Calculated properties

## Zn₆GeO₈ [Fm3̄m, no. 225]
MACE-MPA-0 (machine-learned potential) results
formation energy: -1.5 eV per atom

## TaMoSe₃Te [Pmm2, no. 25]
r2SCAN results
remark: doubtful: it includes the strain energy of another functional's geometry
formation energy: -0.7 eV per atom

## TiGeO₄ [C2/m, no. 12]
r2SCAN results
formation energy: -2.5 eV per atom

## MoInO4 [P21/c]
r2SCAN results
formation energy: -2.0 eV per atom